DFT-r2SCAN gives Ti replacing Pd in pyrite-type PdN<sub>2</sub> in #205 (1-in-16 replacement) an a of 4.971 Å, a mean distance between the dopant and its 6 nearest neighbours of 2.157 Å and a volume change per atom of -2.910 %.

DFT-r2SCAN predicts that PdAuCuSn<sub>2</sub> in #156 has an a of 4.422 Å, a unit cell dimension c of 5.569 Å, a calculated density of 10.64 g/cm3, an average nearest-neighbor distance of 2.682 Å and a shortest interatomic contact of 2.600 Å.